Calculated properties

Within HSE06, a magnesium-on-silicon substitution (Mg_Si) in α-quartz silicon(IV) oxide (charge -1, spin 1/2, about C1 symmetry, nucleus: Si with 4 O at 1.60 to 1.65 Å, 1.65 Å from the atom with the most spin) (remark: HSE06, which gave the structure, may spread the hole too far) is found to have a spin-up minus spin-down electron count in the atom's Voronoi cell of -0.004 electrons, a net s-electron spin within the atom's projector augmented-wave sphere of -0.004 electrons, a net p-electron spin within the atom's projector augmented-wave sphere of -0.008 electrons and a d contribution to the site's PAW-sphere spin magnetisation of 0.003 electrons. Within DD-PBE0, H interstitial in amorphous Ga2O3 (sample #5 (180 atoms), Fermi level at the CBM, relative to ½H2) (remark: a learned potential made the glass; not checked against measurements; includes a lasting rearrangement of the glass) is found to have a formation energy at the energetically preferred site for a hydroxyl beside a pair of trapped electrons, net charge -1 of -1.16 eV. Within RPBE//rev-vdW-DF2, the dissociation step MoO(N(CH3)2)(ad) → MoO(ad) + N(CH3)2(ad) on the Mo(111) slab is found to have an Ea from the adsorbed reactant of 0.44 eV. Within harmonic transition-state theory on RPBE//rev-vdW-DF2, the reaction MoO(NH3)Cl2* → MoO(HCl)(NH2)Cl* on Mo/N-terminated β-Mo2N(001) (remark: only an estimate, as no saddle converged) is found to have a log10 k_fwd (s⁻¹) at 200 °C of -6.7, a log10 k_fwd (s⁻¹) at 300 °C of -3.3, a log10 k_fwd (s⁻¹) at 400 °C of -0.9 and a common logarithm of the rate constant of the back reaction in s⁻¹ at 300 °C of 7.8. Within transition-state theory on rev-vdW-DF2//r2SCAN+rVV10, the reaction H* + H* → H2(g) (recombinative desorption) at neighbouring atoms of two dimers in one row (Ge-H and Ge-H) on otherwise bare Ge(001)-2×1 with one Sb atom paired with the first atom in its dimer (lateral cell area of 2.56 nm²) (remark: r2SCAN+rVV10 missed its lab check on barriers) is found to have a log10 of k in 1/s for the activated step at a temperature of 300 °C of 2.3, a log10 of k in 1/s for the activated step at a temperature of 400 °C of 3.9 and a log10 of k in 1/s for the activated step at a temperature of 500 °C of 5.2. An In atom (bonded to 6 O at 2.05 to 2.28 Å) in am-InGaZnO4 (pristine, quenched model 6) was studied in HSE06 on r2SCAN geometries (remark: such values missed their lab check, which had only other elements; a learned potential made the glass), where its nuclear quadrupole interaction constant C_Q(¹¹⁵In) equals 212 MHz. Within harmonic transition-state theory on rev-vdW-DF2, the reaction Ti(N(CH3)2)(Cp)* → Ti(N(CH3)2)* + (Cp)* on Si-terminated C49-TiSi2(021) (axes a < c < b) (remark: this method missed its lab check on barriers) is found to have a log10 k_fwd (s⁻¹) at 200 °C of -0.4, a log10 k_fwd (s⁻¹) at 300 °C of 2.2, a log10 k_fwd (s⁻¹) at 400 °C of 4.1 and a common logarithm of the rate constant of the back reaction in s⁻¹ per site, at 300 °C and unit coverages of 7.4. Hf0.5Zr0.5O2 in the polar orthorhombic Pca2_1 structure with Al replacing 3.12% and Ga replacing 3.12% of the cations, charge-balanced by vacancies on 1.56% of the O sites (zero external stress, one special quasi-random Hf15Zr15AlGaO63 cell, domain-wall-free switching with interchange of the spacer and polar layers) was studied in r²SCAN (remark: not checked against measurements), where its energy barrier to polarisation reversal, ΔEb equals 42.4 meV per formula unit, its total energy change on polarization reversal with the dopant configuration frozen equals 23.2 meV per formula unit and its ferroelectric polarization Ps along c, half of the total reversal 2P_s equals 42.4 μC/cm². Within r2SCAN+rVV10, the reaction BCl3(g) → BCl2* + Cl* (dissociative adsorption) at two neighbouring rebonded atoms at a step's foot (bare Si and bare Si) on otherwise H-covered Si(001)-(2×1) with SB steps (rebonded) (lateral cell area of 4.73 nm²) (remark: not checked against measurements) is found to have an energy change on going from the separated reactants to the product of -2.62 eV. NH3/TiC(100), clean surface (molecular adsorption, coverage 0.82 nm⁻²) was studied in RPBE, where its shortest N(adsorbate)-Ti(surface) bond length equals 2.38 angstrom. The reaction O-H* + MoO2Cl2 → O-MoO2Cl* + HCl on TiN(111) with a full monolayer of O at the next-layer N lattice sites and 1/3 ML H bonded to O (supercell area 0.93 nm², p_gas = 10 Pa) was studied in transition-state theory on rev-vdW-DF2//r2SCAN+rVV10 (remark: this method missed its lab check on sticking probabilities; crowded by its periodic images; the adsorbed molecule is an ion; the path was followed in a higher electronic state), where its log10(net TOF / s⁻¹) at 150 °C, without competing reactions equals 1.9, its log10(net TOF / s⁻¹) at 250 °C, without competing reactions equals 1.4, its log10(net TOF / s⁻¹) at 350 °C, without competing reactions equals 1.1 and its log10(net TOF / s⁻¹) at 450 °C, without competing reactions equals 0.8. Within RPBE//rev-vdW-DF2, the reaction N2* → 2 N* on Ni/Si-terminated NiSi(010) (axes b < a < c) (remark: not checked against measurements) is found to have a reaction energy E_rxn, non-interacting separate adsorbates of -1.23 eV. Within PBEsol, Cd-doped Al Σ5 (210)[001] symmetric tilt grain boundary (fcc) (1 solute atom per 0.89 nm²) (remark: only its sign in r2SCAN was checked against measurements) is found to have a change in Griffith work of interfacial separation per solute atom (Rice-Wang, negative if embrittling), solute at the energetically preferred site on either fracture surface of -0.31 eV. Within RPBE//rev-vdW-DF2, the reaction Ta(N(CH3)2)2(NH2)* → Ta(N(CH3)2)2* + NH2* on N-terminated ε-TaN(10-11) is found to have an Ea from the adsorbed reactant of 0.66 eV. Within HSE06, a boron-on-hafnium substitution (B_Hf) in monoclinic hafnium(IV) oxide [P21/c] (charge +1, spin 1, about C1 symmetry, nucleus: O with 3 Hf at 2.08 to 2.18 Å and 1 O at 2.19 Å, 4.69 Å from the atom with the most spin) (remark: a lower, rearranged state exists) is found to have a smallest-magnitude principal value of the ¹⁷O hyperfine tensor of -2.82 MHz, an intermediate-magnitude principal value of the ¹⁷O hyperfine tensor of -3.39 MHz, a largest-magnitude principal value of the ¹⁷O hyperfine tensor of -78.9 MHz and a core contribution to the ¹⁷O Fermi contact term of 21.6 MHz. A surface Co atom (bonded to 7 Si, and to Ge of the adsorbate; 0.4 Å below the adsorbate-free surface's top heavy atom) beside reacted GeCl4 (split into Cl3Ge (on Co and Si) and Cl (on Co and Si)) on Si-terminated bare CoSi2(111) surface (outermost trilayer Si-Co-Si) (θ = 0.91 nm⁻²) was studied in r2SCAN ΔSCF on r2SCAN+rVV10 geometries (remark: its lab check passed, but had no case like this; its calibration, in a metal, may not carry over; other products may be lower), where its BE(Co 2p3/2) relative to the Fermi edge with single-line experimental calibration equals 778.71 eV. Within HSE06 on r2SCAN geometries, a Zn atom (neighbours O at 1.88, 1.96 and 2.08 Å; nearest metal Ga at 2.58 Å; 2.09 Å from the defect) at an O vacancy (charge +1; the missing O was bonded to 2 Ga and 1 Zn; nearest metals Ga at 1.5 Å, Ga at 2.0 Å, Zn at 2.1 Å, Ga at 3.3 Å and Ga at 3.4 Å) in amorphous ternary oxide containing gallium and zinc in a mole ratio of 1 to 1 (remark: a learned potential made the glass; this form is never the stable one in HSE06) is found to have a s-channel spin population in the atom's projector augmented-wave sphere of 0.052 electrons, an α minus β p-electron population in the atom's PAW sphere of 0.062 electrons and a l = 2 spin population in the atom's PAW augmentation sphere of 0.018 electrons. Within transition-state theory with Eckart tunneling on ωB97M-V//ωB97X-D3(BJ), the gas-phase reaction Ru(dmpd)2 + Si(NH2)4 → Ru(NHSi(NH2)3)(dmpd) + Hdmpd (second reactant: a molecular model of an amino group; surface modeled: silicon nitride; Hdmpd: 2,4-dimethyl-1,3-pentadiene, dmpd: 2,4-dimethylpentadienyl) (remark: not checked against measurements) is found to have a log10 of the bimolecular rate constant in cm³/(molecule·s) at 100 °C (high-pressure limit) of -28.4, a log10 of the bimolecular rate constant in cm³/(molecule·s) at 200 °C (high-pressure limit) of -25.8, a log10 of the bimolecular rate constant in cm³/(molecule·s) at 300 °C (high-pressure limit) of -24.0 and a log10 of the bimolecular rate constant in cm³/(molecule·s) at 400 °C (high-pressure limit) of -22.8. an isolated neutral Nb–Rh atom pair (lowest-energy state found, classical scattering from the repulsive branch, as a function of c.m. collision energy) was studied in scalar-relativistic PBE0 (remark: not checked against measurements), where its σMT(E = 100 eV) equals 4.43 Å², its σMT(E = 300 eV) equals 2.98 Å², its σMT(E = 1000 eV) equals 1.76 Å² and its σMT(E = 3000 eV) equals 0.942 Å². Within PBEsol, tetragonal (P42/nmc) HfO2 with Zr on 50% of the cation sites, with the dopants filling adjacent cation planes in turn, normal to the polar phase's b axis (stress-free, Hf16Zr16O64 cell) (remark: the same calculation in r2SCAN+rVV10 missed its lab check; functionals disagree widely) is found to have a mean static dielectric constant at fixed strain of 63.8, a minimum principal value of the static relative permittivity tensor at fixed strain of 18.8, an intermediate principal value of the clamped static dielectric tensor of 84.3 and a largest principal static dielectric constant at fixed strain of 88.2. H2_ads + F_ads -> HF_ads + H_ads on Ti5Si3(0001) (mixed Si/Ti-terminated) was studied in rev-vdW-DF2 (remark: not checked against measurements; the program warned about an electronic state), where its reaction energy E_rxn, non-interacting separate adsorbates equals 1.10 eV. A free-standing (111) nanofilm (thickness 1.13 nm) of AlPt [P213] ([1-21] transport at 300 K, 16 atomic planes, top and bottom surfaces differ, upper one terminated by Pt and cut 0.87 Å above the nearest underlying Al plane) was studied in PBEsol on rescaled r2SCAN geometries (remark: not checked against measurements), where its width-normalised ballistic conductance for a chemical potential shift of -0.2 eV equals 3.51 G₀/nm, its width-normalised ballistic conductance for a chemical potential shift of -0.1 eV equals 3.31 G₀/nm, its width-normalised ballistic conductance for a chemical potential shift of +0.1 eV equals 3.78 G₀/nm and its width-normalised ballistic conductance for a chemical potential shift of +0.2 eV equals 3.19 G₀/nm. an isolated pair of neutral Cd and Hg atoms (lowest electronic state found, relative to the separate atoms) was studied in scalar-relativistic PBE0 (remark: not checked against measurements), where its energy relative to the separated atoms at R = 0.4 Å equals 8438.8 eV, its energy relative to the separated atoms at R = 0.45 Å equals 5887.9 eV, its energy relative to the separated atoms at R = 0.5 Å equals 4246.0 eV, its energy relative to the separated atoms at R = 0.6 Å equals 2369.0 eV, its energy relative to the separated atoms at R = 0.7 Å equals 1369.5 eV and its energy relative to the separated atoms at R = 0.8 Å equals 813.3 eV. Within transition-state theory on optB88-vdW//r2SCAN+rVV10, the reaction MoCl5 → MoCl4* + Cl* at a full inhibitor layer of bis(dimethylamino)dimethylsilane (bound by SiMe2(NMe2)2 + H* → SiC4H12N* + C2H7N; 2.3 per nm²) on hydroxylated monoclinic ZrO2 (-111) surface with a bridging OH density of 4.5 nm⁻² (supercell area 1.33 nm², p_gas = 10 Pa) (remark: not checked against measurements; from a constrained structure, not a true saddle; the reference layer relaxed to a lower form; with estimated vibrations) is found to have a decadic logarithm of the rate coefficient in s⁻¹ for reaction out of the adsorbed state at 400 °C of -17.1. Within HSE06, a Si vacancy near the interface of SiO2 on Si(001) under 1.5% biaxial tension (2.1 Å deep on the Si side of interface 1, 4 Si bonds at the site) (remark: one site in one model; this method missed its lab check) is found to have an A_iso(29Si) of the atom with the highest spin population, q = -1 of -224.6 MHz. Within one-shot HSE06 on r2SCAN+rVV10 orbitals and geometries, a free-standing (10-10) film of 6 cation layers cut from wurtzite (P63mc) ZnO (2×1 cell, with 1 × (3 O replaced by 2 N) on each face per 34 Å² cell) (remark: not checked against measurements; the k-mesh can miss a band edge) is found to have an ionisation energy I (mean of top and bottom faces) of 5.96 eV, an electron affinity χ (two-surface average) of 4.08 eV and a computed band gap Eg (counting any surface states) of 1.88 eV. The (401) surface of NiAl [Pm-3m] (unreconstructed, vicinal to Al-ended (100), lowest-energy edge termination in PBEsol at midway chemical potentials, whose least coordinated atom is Al with 8 neighbours, with 0.5 fewer Al atoms per period than the crystal and its terraces would have) was studied in LDA on rescaled PBEsol geometries (remark: not checked against measurements), where its specific surface energy (chemical potentials midway between the pure elements' limits) equals 2.18 J/m^2. Within ωB97M-V/SMD//B3LYP-D4, the third intermediate in the aqueous cleavage of the Si-N bond of Si(NH2)3-NHSi(CH3)3 (a cluster model of SiCN) by water (helped by H3PO4) (3 further explicit waters, etchant at 1 mol/L, associative path; at this point: adduct) is found to have a Si-N Wiberg bond order (bond to the leaving group) of 0.86, a net atomic charge of the silicon centre from intrinsic atomic orbitals of 1.76 e, an IAO charge on the leaving N of -1.16 e and a WBI of the newly formed Si–O bond of 0.78. gaseous Si(NCO)4⁺ (doublet, cation of: tetrakis(isocyanato)silane) was studied in ωB97X-D3(BJ), where its E_ZPE equals 1.526 eV. A defect pair of an aluminum-on-silicon substitution and a vacancy on the carbon sublattice (Al_Si–V_C) in 4H-carborundum (4H polytype, charge 0, spin 1/2, on the hexagonal site of C and the quasi-cubic site of Si, about Cs symmetry, nucleus: Si with 4 C at 1.88 Å, 3.01 Å from the atom with the most spin) was studied in DD-PBE0 on HSE06 geometries, where its spin-up minus spin-down electron count in the atom's Voronoi cell equals 0.021 electrons. the gas-phase DEA reaction CBrI3 + e⁻ → CBrI2 + I⁻ was studied in B2GP-PLYP-D3(BJ)//ωB97X-D3(BJ) (remark: not checked against measurements), where its 0 K thermochemical threshold energy equals -1.24 eV. Within B2GP-PLYP-D3(BJ)//ωB97X-D3(BJ), gaseous WO3 (name: tungsten trioxide) (remark: not checked against measurements) is found to have an ionization energy (adiabatic) of 11.14 eV, a vertical electron affinity (VEA) of 3.07 eV, an EA (adiabatic) of 3.28 eV and an anion vertical electron detachment energy (VEDE) of 3.68 eV.